crystal  space group  case  functional  remark  surface energy [J/m2]
praseodymium stannate  Fd-3m  (331) surface  r2SCAN  may be polar  1.6
Mn₄Mg₃Si₄  Immm  (121) surface  r2SCAN  -  1.1